Computed values

Formula & Symmetry & Theory & Density of states within about 0.2 eV of the Fermi level [states/eV per atom] \\
\hline
Hf-Fe-Mg compound Hf$_2$FeMg & P4/mmm, No. 123 & DFT (LDA) & 1.081 \\
palladium copper boride Pd$_6$Cu$_2$B & Fm-3m, No. 225 & DFT-PBEsol & 0.657 \\